1. rhombohedral ordered Sc0.5Al0.5N [R3m, no. 160], at 4 GPa: GLLB-SC computed bandgap energy 5.48 eV
2. rhombohedral Al4Ba3O9 [R-3m, no. 166]: PBEsol computed bandgap energy 4.12 eV
3. monoclinic NbSe2Br2 [C2/m, no. 12], on the lattice of NbSe2I2: HSE06+D3 computed bandgap energy 2.03 eV
4. trigonal Ga3P2As [P3m1, no. 156], -1.5% biaxial strain in the (0001) plane: PBEsol+D3 computed bandgap energy 1.19 eV